CrPd4, (001)-oriented slab, ca. 8 Å thick, outermost chromium exchanged for vanadium by HSE06 (remark: doubtful) -> work function 4.74 eV
Sc4Zr in I4/m, (110) surface, 10.1 Å film by r2SCAN+SOC -> work function 2.96 eV
Ta in P63/mmc, (0001) surface, 9.3 Å film by MS0 -> work function 3.26 eV [measured: Ta (Im-3m): work function = 4 eV]
BaNiSb(001) surface in P213, 10.2-Å-thick slab by PBEsol -> work function 3.20 eV
Hf6InN(11-20) surface in R-3, 12.6-Å-thick slab by HSE06 -> work function 3.64 eV
Hf2TiNi(110) surface in P4/mmm, 11.0-Å-thick slab by r2SCAN -> work function 3.85 eV
LiTaIrAl(110) surface in F-43m, 6.5-Å-thick slab by HSE06 -> work function 3.85 eV
MnRh6Al5 in Cmmm, (010) surface, 12.6 Å film by HSE06 -> work function 4.72 eV
CaZn2GaAl in I-4m2, (100) surface, 4.1 Å film by r2SCAN+SOC -> work function 3.63 eV
CaZn2GaSi(100) surface in I-4m2, 6.0-Å-thick slab by r2SCAN+SOC -> work function 3.93 eV
Mn2Fe3Co2(110) surface in C2/m, 7.6-Å-thick slab by HSE06 -> work function 3.83 eV
NbPt2 in Immm, (110) surface, 11.4 Å film by r2SCAN -> work function 4.90 eV
SrYGa4(100) surface in I-4m2, 4.2-Å-thick slab by PBEsol -> work function 3.42 eV
Ru2Rh3Pt4(100) surface in C2/m, 10.9-Å-thick slab by optB88-vdW -> work function 5.01 eV
MnFePdNi(11-20) surface in P3m1, 6.4-Å-thick slab by PBEsol (remark: doubtful) -> work function 4.37 eV
Hf3TiP4(11-20) surface in P3m1, 5.4-Å-thick slab by PBEsol -> work function 4.18 eV